Calculated properties

DD-PBE0 on HSE06 geometries predicts that an O monovacancy paired with substitutional Mg on the In site (V(O)–Mg(In)) in bixbyite indium sesquioxide (charge +2, spin 1/2, on the In site with 6 O at a mean 2.19 Å, about C1 symmetry, nucleus: In with 5 O at 2.10 to 2.21 Å, 2.61 Å from the atom with the most spin) has a quadrupolar coupling constant CQ of ¹¹⁵In of -135 MHz and a net spin within the atom's Voronoi cell of -0.003 electrons. rev-vdW-DF2//r²SCAN+rVV10 predicts that the reaction OH* + MeSO3H → O3SMe* + H2O (surface group's replacement) on OH-covered a-SiO2 with 4.1 OH nm⁻² (cell cross-section 1.45 nm² parallel to the surface) (remark: not checked against measurements; one patch of a glass that a learned potential made) has a binding energy before reaction (negative if bound) of -1.07 eV, a reaction energy after desorption of the gaseous product, relative to the separated reactants of -0.37 eV, an energy change from the separated reactants to the separated products, at the energetically preferred site found of -0.40 eV, an E_rxn with the gaseous product still adsorbed, relative to the separated reactants of -0.88 eV and a product desorption energy of 0.51 eV. optB88-vdW//r²SCAN+rVV10 predicts that methoxo(methyl)bis(methylcyclopentadienyl)hafnium adsorbed on a full inhibitor layer of pyridine (bound by pyridine → pyridine*; 2.5 per nm²) on bare Ru(0001) (1.57 nm² cell) (remark: not checked against measurements) has an energy change on adsorption of the intact molecule (negative if bound) of -1.04 eV. transition-state theory on HSE06-D3(BJ)//r²SCAN+rVV10 predicts that the reaction N-H* + WF6 → N-WF5* + HF at a full inhibitor layer of acetylacetone (enol) (bound by Hacac + NH2* → C5H7O2* + NH3; 3.4 per nm²) on amorphous Si3N4 film surface with NH2 and NH site densities of 4.3 and 4.3 nm⁻², respectively (in-plane cell area 1.16 nm², pressure of the gas 10 Pa) (remark: not checked against measurements; a structure isn't fully relaxed; from a constrained structure, not a true saddle; its edge-sharing tetrahedra may be unusually reactive; one patch of a glass that a learned potential made; the final products' energy is unknown; the slab has a lower form; with estimated vibrations) has a log10(r_net / s⁻¹) per site at 250 °C, competing reactions neglected of -34.4, a log10(r_net / s⁻¹) per site at 400 °C, competing reactions neglected of -26.5 and a log10(r_net / s⁻¹) per site at 550 °C, competing reactions neglected of -21.5.